crystal; case; method; spin density integrated over the atom's Voronoi cell [electrons]
c-Si; point defect C_{i}, charge -1, spin 1/2, about Cs symmetry, nucleus: Si with 4 Si at 2.33 to 2.36 Å, 5.49 Å from the atom with the most spin, mean of 2 alike; r2SCAN on HSE06 geometries; 0.010